ordered In0.25Ga0.25Al0.5P in #121, germanium substitutional on aluminum (GeAl), sublattice concentration 1/16 by HSE06 => calculated largest gap near E_F 2.071 eV, calculated energy of the lowest unoccupied state relative to the highest occupied state 0.000 eV
ordered Mg0.5Cd0.25Zn0.25Se in #156, neutral cadmium monovacancy (VCd), 32-atom host supercell, chemical potentials taken from the elemental phases by LDA (remark: doubtful: it includes the strain energy of another functional's geometry) => defect formation enthalpy ΔH_f 3.4 eV